First-principles data

formula	space group	case	functional	remark	result
SrLaSn8	Amm2	-	MACE-MPA-0 (machine-learned potential)	-	heat of formation -0.4 eV/atom
Zr2PdZn	P4/mmm	(110) surface, 4.8 Å film	PBEsol	-	electronic DOS in a window of about ±0.2 eV centered on the Fermi energy 1.518 states/eV per atom
OsSbSe	P21/c	(001) surface, film thickness 8.8 Å	PBEsol	-	average nearest-neighbor distance ⟨d_NN⟩ 2.456 angstrom; film thickness measured between the outermost atomic centers 7.049 angstrom; closest atom–atom distance 2.374 angstrom
dhcp Al	-	neutral Al vacancy (site 1 of 2), 48-atom supercell	LDA	doubtful	electronic DOS in a window of about ±0.4 eV centered on the Fermi energy 0.423 states/eV per atom